{"formula": "adsorbed SiHI₂ on the silicon-terminated (111) surface of CoSi₂ already bearing 6.3 CH₂CHCH₂ per square nanometer", "case": "1.12 nm² cell", "xc": "rev-vdW-DF2", "remark": "the surface itself rearranges; only a state on top of the layer, and a chemisorbed one may have been missed; the search may have missed a lower arrangement of the layer", "d_max(I-Si) within the adsorbate [Å]": 2.52, "Si-H bond length of the adsorbed species [Å]": 1.51}